Computed values

With transition-state theory on RPBE//r²SCAN+rVV10, we obtain for the etch step SF6(g) → 2 F (each on 2 Hf) + SF4 (on 1 O), with the surface's O-Hf formed, and Hf-O parted (SF6 breaking its S-F bond) on unmodified (001) face of monoclinic-phase HfO2 (surface unit cell of 1.06 nm²) (remark: not checked against measurements; the surface is metastable, as it has a lower form) a log10 of the reaction rate per free site (s⁻¹) from the gas at 1 Torr and 25 °C of -18.1, a log10 of the reaction rate per free site (s⁻¹) from the gas at 1 Torr and 250 °C of -8.8 and a log10 of the reaction rate per free site (s⁻¹) from the gas at 1 Torr and 600 °C of -3.6.
Calculations on La on Al's site next to interstitial O in alpha-Al2O3 (R-3c) (charge -1, spin 1/2, about C1 symmetry, nucleus: Al with 7 O at 1.84 to 2.12 Å, 1.85 Å from the atom with the most spin) with r²SCAN on HSE06 geometries (remark: this charge is never the stable one; the isotropic part lacks core polarization) yield a ²⁷Al isotropic hyperfine coupling constant of -24.5 MHz and an axial part b of the aluminum-27 hyperfine interaction (A∥ = A_iso + 2b) of 1.21 MHz.
With BEEF-vdW on rescaled rev-vdW-DF2 geometries, we obtain for outward diffusion of N at the Si/Ti-terminated Ti5Si3(0001) surface (the most weakly bound atom of an adsorbed layer of 4.2 N atoms/nm² (2 per cell), with the others left on the surface, from its most stable site up to 2.15 Å deep to that on the surface) (remark: not checked against measurements; a whole plane shifted sideways, so it may depend on the slab's size; a lower route may have been missed) an overall activation barrier Ea (not ZPE-corrected) of 3.15 eV.
Calculations on one impact of a neutral 25 eV Ar atom on amorphous SiO2 carrying 2.1 Me3SiO and 2.1 OH per square nanometre (incidence along the normal, b = 1.55 Å to H at height 1.8 Å above the top and b = 1.67 Å to H at height 1.9 Å above the top, aimed 0.1 Å from the highest Si atom, slab at 0 K, depths referenced to the host's highest atom, positive below, negative above) with r²SCAN molecular dynamics (remark: the total energy wasn't well conserved; one trajectory, not a mean; a learned potential made the glass) yield a potential energy gain after 1.2 fs of 0.00 eV, a potential energy gain after 7.1 fs of 0.13 eV, a potential energy gain after 13 fs of 0.95 eV, a potential energy gain after 19 fs of 3.12 eV, a potential energy gain after 26.7 fs of 8.96 eV and a potential energy gain after 31.1 fs of 13.45 eV.
Experiment gives Co (fcc, Fm-3m) a work function of 5 eV. With r²SCAN+rVV10 on rescaled PBEsol geometries, we obtain for the cobalt (335) surface (Fm-3m) (unreconstructed (111) vicinal) (remark: not checked against measurements) a workfunction of 4.8 eV.
With r2SCAN meta-GGA, we obtain for one impact of a neutral 75 eV Ar atom on Si(100)-(2×1), with one Cl on each dimer atom (incident along the normal, aimed at a point 0.1 Å from the middle of the widest gap between the top atoms, on a line that passes 1.90 Å from Si 1.2 Å below the top and 0.15 Å from Si 2.5 Å below the top, slab at 0 K, at the moment of the greatest force on the projectile) (remark: not checked against measurements; one trajectory, not a mean) a P.E. w.r.t. the resting slab and a non-interacting projectile of 34.83 eV.
Calculations on a Si atom (bonded to 3 Si at 2.35 to 2.51 Å; 2.0 Å from the defect's centre; 6.2 Å into the Si from the interface) at a Si vacancy (charge 0; 7.7 Å into the Si from the interface) in a stack of SiO2/Si(001) interface at a compressive biaxial strain of 1.5% with HSE06 hybrid DFT (remark: one small model of the interface) yield a ground-state Si partial charge from intrinsic atomic orbitals of 0.00 e.
Calculations on a Ga atom (bonded to 4 O; 3.51 Å from the defect) at an O vacancy holding one H (charge +1; as H on metal; the missing O was bonded to 3 Ga; nearest metals Ga at 1.6 Å, Ga at 2.7 Å, Ga at 3.2 Å, Ga at 3.4 Å and Zn at 3.4 Å) in amorphous gallium-zinc oxide (2:1 Ga:Zn) with r2SCAN meta-GGA (remark: not checked against measurements; a learned potential made the glass; without the cell's charged background, about 0.2 eV higher per unit of positive charge; with the core hole its sign may differ) yield an initial-state contribution to the Ga 1s binding energy shift from the average over Ga atoms in the defect-free film of 0.01 eV and a change in the atom's initial-state Ga 1s binding energy on introducing the defect of 0.07 eV.
Calculations on 6-layer MoS2 (stacking AbA, CaC, AbA, BcB, AbA, BcB) (site letters run upward through the stack, cations lowercase and anions uppercase) with rev-vdW-DF2 (remark: not checked against measurements; this method probably binds layers somewhat too strongly) yield an areal binding energy per interlayer interface of 22.66 meV/Å^2.
With rev-vdW-DF2, we obtain for HCHO* → CH2* + O* on Rh(100) a C-O bond length in the transition state (breaking bond) of 2.12 angstrom, a transition-state imaginary-mode wavenumber with immobile slab atoms, sign dropped of 354 cm-1, a q_ads(TS), net Bader charge of -0.77 e and a zero-point energy contribution to the forward activation barrier of -0.09 eV.
Calculations on Ru growth on Ru(0001) by thermal ALD, half-cycle A: Ru(PF3)5, half-cycle B: N2O (doses: 10 Pa for 2 s then 100 Pa for 10 s, with 5 s purges) with a mean-field microkinetic model on r²SCAN+rVV10//rev-vdW-DF2 (worse than guessing on published processes) (remark: this model missed its lab check; self-limited growth) yield a net Ru GPC at 300 °C of 0.33 atoms/nm² and a net Ru GPC at 400 °C of 2.1 atoms/nm².
Calculations on the reaction CH3CHCHC(CH3)O* → CH3CCHC(CH3)O* + H* on Co/Si-terminated CoSi2(110) with rev-vdW-DF2 yield a C-H bond length in the transition state (breaking bond) of 1.73 angstrom, a transition-state imaginary-mode wavenumber with immobile slab atoms, sign dropped of 668 cm-1, a q_ads(TS), net Bader charge of -1.64 e and a zero-point energy contribution to the forward activation barrier of -0.14 eV.
Calculations on O segregant at the Σ11 (113)[1-10] STGB in fcc Au (1 solute atom per 0.71 nm²) with DFT (PBEsol) (remark: the same calculation in r2SCAN missed its lab check) yield an impurity segregation energy at the preferred site with respect to an interstitial position in bulk Au (negative = exothermic) of -0.46 eV.
Calculations on the Li_Al-Ga_Al complex in wurtzite aluminum nitride (charge +1, spin 3/2, about Cs symmetry, nucleus: Ga with 4 N at 1.92 to 1.96 Å, part of the defect, 3.8 Å from the atom with the most spin) with DD-PBE0 on HSE06 geometries yield a ⁶⁹Ga quadrupolar coupling constant CQ of 19.2 MHz and a Voronoi atomic spin population ρ of -0.001 electrons.
Calculations on the P_In-Mg_In complex in zinc-blende indium phosphide (charge +1, Cs symmetry, local vibrational mode: the 3rd highest of 12 found about its light atoms) with RPBE at r²SCAN's lattice (remark: further local modes may be missing) yield a harmonic frequency calculated in the 64-atom host supercell with one k-point of 380 cm-1.
Calculations on one Kr atom in amorphous phase of ZrSiO4 with rev-vdW-DF2 on r²SCAN+rVV10 geometries (remark: not checked against measurements; a learned potential made the glass) yield a solution energy at the most stable site (relative to the free gas, negative if bound, median of 5 cells) of 0.60 eV.
With DD-PBE0 on HSE06 geometries, we obtain for a Ru_Ti center in rutile titanium dioxide (P42/mnm) (charge 0, spin 1, about D2h symmetry, nucleus: Ru with 6 O at 1.94 to 2.00 Å, part of the defect and with the most spin) (remark: not checked against measurements) a ¹⁰¹Ru quadrupole coupling constant CQ of 144 MHz.
With rev-vdW-DF2//r²SCAN+rVV10, we obtain for the reaction Hf(CH3)2* + 2 F* → Hf vacancy + HfF2(CH3)2(g) at a top Hf atom (originally bonded to 6 F) on HfF4 (-111) (surface unit cell of 1.78 nm²) (remark: not checked against measurements) an energy required for desorption of the etch product of 2.13 eV.
With rev-vdW-DF2, we obtain for Mo((CH3)3CN)2Cl2(ads) → Mo(CH3C(CH2)(CH3)N)((CH3)3CN)Cl2(ads) + H(ads) on the Mo(110) surface precovered with 14.3 Zn atoms per nm² (1.75 nm² surface supercell) (remark: this method missed its lab check on clean surfaces' barriers; an adsorbed state may be short-lived) an ETS − EIS, with the adsorbed reactant as initial state of 1.73 eV.
With r2SCAN meta-GGA, we obtain for an O atom (bonded to 2 Ga and 2 Zn; 3.13 Å from the defect) at interstitial H (charge -1; as a hydroxyl; nearest metals Zn at 2.3 Å, Zn at 2.4 Å, Zn at 2.6 Å, Ga at 2.8 Å and Ga at 3.5 Å) in In-Ga-Zn oxide (amorphous, 1:2:1 metal atomic ratio) (remark: not checked against measurements; a learned potential made the glass; metals trap two of the electrons, and in HSE06 such forms are almost never as stable as charge +1; includes a lasting rearrangement of the glass; without the cell's charged background, about 0.2 eV higher per unit of positive charge; with the core hole its sign may differ) an initial-state contribution to the O 1s binding energy shift from the average over O atoms in the defect-free film of 0.60 eV and a change in the atom's initial-state O 1s binding energy on introducing the defect of -0.24 eV.
Calculations on Hf migration by the vacancy mechanism in V2N (P-31m) (on V's site, paired with a vacancy of V) with PBEsol on r²SCAN geometries (remark: not checked against measurements) yield an impurity–vacancy binding energy (positive if attractive) of 0.24 eV.
With TASK, we obtain for an O vacancy with added 2 H near the interface of amorphous Al2O3 on ZnO(11-20) (0.5 Å into the ZnO from interface 1) (remark: one site in one model; shallow levels aren't counted; the passivant doesn't stay bonded at the defect; a nearby site is lower; a lower state of another sort isn't counted) a stable charge state q at EF = EV (ZnO) of 4 e and a thermodynamically stable charge state at EF = E_CBM in ZnO of 2 e.
Calculations on a near-interface V_N–H defect in the SiO2/GaN(1-100) stack (0.5 angstroms inside the GaN from interface 1) with HSE06 hybrid DFT (remark: one site in one model; its depth differs with its charge; this method missed its lab check) yield an isotropic Ga-69 hyperfine coupling constant of the atom with the largest spin density, charge state +1 of 4025.1 MHz.
With DD-PBE0 on HSE06 geometries, we obtain for a Pd_Zr center in monoclinic zirconium dioxide (charge -1, spin 1/2, about C1 symmetry, nucleus: O with 3 Zr at 2.09 to 2.20 Å and 1 Pd at 2.25 Å, 2.25 Å from the atom with the most spin) a ¹⁷O isotropic hyperfine coupling constant of -72.1 MHz, an anisotropic ¹⁷O hyperfine coupling constant b (A∥ = a + 2b) of -16.3 MHz, an oxygen-17 quadrupole coupling constant (QCC) of -2.22 MHz and a Voronoi atomic spin population ρ of 0.105 electrons.
Calculations on the Co_Si substitutional defect at the Σ11 (113) symmetric [1-10]-tilt grain boundary in fluorite NiSi2 (1 solute atom per 0.72 nm²) with r2SCAN meta-GGA (remark: not checked against measurements; the cut leaves faces that lie above the crystal's plain ones) yield a Rice-Wang embrittlement energy per solute atom, signed negative for embrittlers and positive for cohesion enhancers, solute not redistributed after cleavage of 1.65 eV, a segregation-induced change in ideal work of fracture per unit area, solute staying at its as-cleaved site of 0.37 J/m2 and a solute segregation energy to the free surface of NiSi2, substitutional bulk reference, no migration to another surface site after cleavage (negative favours segregation) of 1.29 eV.
With HISS, we obtain for an O vacancy near the SiO2/Si0.75Ge0.25(001) interface, Si0.75Ge0.25 coherently strained to Si (5.7 Å into the amorphous SiO2 from interface 1, total charge 0, reaction: Si-Si + HCl → Si-Cl + H-Si) (remark: one path at one site in one model; an end point may not be fully relaxed; may include a change elsewhere in the stack; more than one step, with one saddle converged; not checked against measurements) a reverse barrier of 3.13 eV.
Calculations on a Ni_Mg center in MgZnSe2 (P-4m2) (ordered structure, atoms exchanged with the bulk elements) with HSE06 hybrid DFT (remark: a hybrid suits this metal reservoir poorly; not checked against measurements) yield a defect formation energy E^f for a mid-gap Fermi level of 1.82 eV, a most stable charge state with the Fermi level at midgap of 0.00 e, a charge-state +1 formation energy (EF at the VB maximum) of 1.80 eV, a charge-state 0 formation energy (EF at the VB maximum) of 1.82 eV and a charge-state -1 formation energy (EF at the VB maximum) of 4.08 eV.
Calculations on near-interface trivalent silicon (two Si back bonds, one O back bond), HfO2 on Si(001) (0.6 Å into the Si from interface 2, the lower (001) face of Si against HfO2, total charge -1, reaction: Si-H → H in one of that atom's back bonds) with r²SCAN + transition-state theory with a kT/h prefactor (remark: one path at one site in one model; a carrier stays in the bands, so the reacting atoms have another charge; the same calculation in HSE06 missed its lab check) yield a log₁₀ of the forward reaction rate (s⁻¹) including zero-point energy at 125 °C of -11.8 and a log₁₀ of the forward reaction rate (s⁻¹) including zero-point energy at 400 °C of -1.4.
Calculations on H at an interstitial site in amorphous Sn-Zn oxide (Sn:Zn = 1:1 at. ratio) (155-atom supercell, sample 4) with DD-PBE0 + transition-state theory with r²SCAN prefactors (remark: a learned potential made the glass; the activation energy is too high, to judge by measurements on In-Ga-Zn oxides) yield a common logarithm of the defect's diffusion coefficient in cm² s⁻¹, charge state +1, 100 °C of -18.0, a common logarithm of the defect's diffusion coefficient in cm² s⁻¹, charge state +1, 200 °C of -14.6, a common logarithm of the defect's diffusion coefficient in cm² s⁻¹, charge state +1, 300 °C of -12.4 and a common logarithm of the defect's diffusion coefficient in cm² s⁻¹, charge state +1, 400 °C of -10.8.
Calculations on interstitial C atom in the vicinity of the a-HfO2/a-In3GaZn2O8 interface (0.9 Å into the amorphous In3GaZn2O8 from interface 2, bonded to 3 O at charge +4, bonded to 1 In + 2 O at charge +2, Fermi level at the VBM of amorphous In3GaZn2O8, against graphite) with HISS (remark: one site in one model; not converged with the cell's size; not checked against measurements) yield a defect formation energy E_f for q = +2 of -3.26 eV.
With r2SCAN meta-GGA, we obtain for a Ga atom (with a share of the trapped electrons; neighbours O at 1.86, 1.90 and 1.94 Å; nearest metal Ga at 2.48 Å; 3.92 Å from the defect) at interstitial H (charge -1; as a hydroxyl; nearest metals Ga at 2.4 Å, Ga at 2.5 Å, Ga at 2.5 Å, Ga at 2.7 Å and Ga at 2.9 Å) in amorphous gallium-zinc oxide (5:1 Ga:Zn) (remark: a learned potential made the glass; metals trap two of the electrons; includes a lasting rearrangement of the glass) a defect-induced increase in the s-electron population of the atom's sphere of 0.09.
Calculations on V_O near the m-HfO2(001)/a-SiO2 interface (1.5 Å inside the m-HfO2 layer, measured from interface 1) with HISS (remark: one site in one model; shallow levels aren't counted; the defect moves or rebonds away from this site; its rebonding leaves an atom further out short of a bond) yield a q_stable (EF at CBM of m-HfO2) of -2 e.